DFT results

HSE06 on r2SCAN+rVV10 geometries run on polar orthorhombic (Pca21) Hf0.5Zr0.5O2 with Mg on 3.12% of the cation sites and compensating vacancies on 1.56% of the O sites, (111) film at -3% biaxial strain, one quasi-random Zr16Hf15MgO63 cell, lowest unconstrained path found for polarization reversal in 32 formula units finished: computed band gap (at the transition state) = 5.34 eV